Task: estimate the r2SCAN+rVV10 result for C incorporated on the N sublattice (site 5 of 5) in AlIn3N5Sc [R3m] (1 in 15).
Answer: calculated gap between the highest occupied and lowest unoccupied levels 0.357 eV